Simulation summary

| compound | space group | theory | result |
|---|---|---|---|
| triclinic molybdenum(IV) fluoride | P1 | r²SCAN+U+rVV10 | b-axis hole effective mass 5.0 m_0; m_h at 15° to the (001) plane normal 11 m_0 |
| monoclinic nickel(II) niobate | C2/m | r²SCAN+U | b-axis hole effective mass 0.81 m_0; hole mass along an axis tilted 2° from [101] 5.0 m_0 |
| rhombohedral YGaPo₂ | R3̄m | r²SCAN+rVV10 | hole effective mass in the ab plane 0.14 m_0; m_h* (∥ c) 0.18 m_0 |
| Be(NH3)2F2 | P21/c | r²SCAN+rVV10 | b-axis hole effective mass 1.7 m_0; hole effective mass at 2° from the a* axis 9.1 m_0; hole effective mass m_h* at 2° from [001] 39 m_0 |
| orthorhombic Sr₂AcTaN₄ | Pmn2₁ | r2SCAN | a-axis hole effective mass 0.95 m_0; m_h* (∥ c) 3.0 m_0; b-axis hole effective mass 16 m_0 |
| monoclinic C₁₁H₁₄N₂O₇S | P2₁ | r²SCAN+rVV10 | b-axis hole effective mass 15 m_0; a-axis hole effective mass 48 m_0 |
| monoclinic TlAlV₂O₈ | C2/m | r2SCAN | m_h at 18° to the (001) plane normal 1.2 m_0; b-axis hole effective mass 1.2 m_0; hole mass 18° off the a-axis 2.8 m_0 |
| triclinic BaBeP₂O₇ | P1̄ | r2SCAN | hole mass along an axis tilted 19° from [110] 4.4 m_0; hole mass along an axis tilted 17° from [11̄0] 8.4 m_0; hole effective mass m_h* at 17° from [001] 32 m_0 |